First-principles data

PBE predicts that the (112̄0) WNbCN surface [P3m1] (8.8 Å thin film) has a mean nearest-neighbor separation of 2.129 angstrom, a z_max − z_min of the slab's atomic positions of 7.294 angstrom and a smallest interatomic separation of 2.024 angstrom. PBE predicts that the (101̄0) MoN surface [P6₃/mmc] (9.9 Å thin film) has a mean nearest-neighbor separation of 2.129 angstrom, a z_max − z_min of the slab's atomic positions of 8.819 angstrom and a smallest interatomic separation of 2.095 angstrom. PBEsol gives the (112̄0) SnPbSSe surface [R3m] (4.2 Å thin film) a mean nearest-neighbor separation of 2.665 angstrom, a z_max − z_min of the slab's atomic positions of 2.117 angstrom and a smallest interatomic separation of 2.605 angstrom. r2SCAN gives the (0 1 0) BaSe₂ surface [C2/c] (9.6 Å thin film) a mean nearest-neighbor separation of 2.679 angstrom, a z_max − z_min of the slab's atomic positions of 8.281 angstrom and a smallest interatomic separation of 2.384 angstrom. PBE predicts that the (112̄0) Sn₂CuAu surface [P3̄m1] (8.6 Å thin film) has a mean nearest-neighbor separation of 2.705 angstrom, a z_max − z_min of the slab's atomic positions of 6.497 angstrom and a smallest interatomic separation of 2.674 angstrom. PBE+D3(BJ) predicts that a sheet of Pt2PBr [R3m] (1 layer) has a mean nearest-neighbor separation of 2.459 angstrom, a vertical distance between the top and bottom atoms of 3.603 angstrom and a cell parameter a of 3.795 angstrom. r2SCAN predicts that the (112̄0) hcp Lu surface (6.9 Å thin film) has a mean nearest-neighbor separation of 3.316 angstrom, a z_max − z_min of the slab's atomic positions of 5.166 angstrom and a smallest interatomic separation of 3.278 angstrom. PBEsol predicts that the (110) surface of ScInN2 [P4/mmm] (11.4 Å film) has a mean nearest-neighbor separation of 2.229 angstrom, a z_max − z_min of the slab's atomic positions of 9.202 angstrom and a smallest interatomic separation of 2.153 angstrom. PBEsol gives the (0 1 0) InBr surface [Cmcm] (6.0 Å thin film) a mean nearest-neighbor separation of 2.972 angstrom, a z_max − z_min of the slab's atomic positions of 3.466 angstrom and a smallest interatomic separation of 2.972 angstrom. PBE predicts that the (11-20) surface of RuCoNi [P3m1] (6.5 Å film) has a mean nearest-neighbor separation of 2.425 angstrom, a z_max − z_min of the slab's atomic positions of 5.034 angstrom and a smallest interatomic separation of 2.384 angstrom. r2SCAN gives the (0 1 0) ZnCdO₂ surface [Cm] (8.5 Å thin film) a mean nearest-neighbor separation of 1.988 angstrom, a z_max − z_min of the slab's atomic positions of 7.128 angstrom and a smallest interatomic separation of 1.875 angstrom. PBE gives the (010) surface of TiMo4 [Fmmm] (6.8 Å film) a mean nearest-neighbor separation of 2.689 angstrom, a z_max − z_min of the slab's atomic positions of 4.622 angstrom and a smallest interatomic separation of 2.670 angstrom.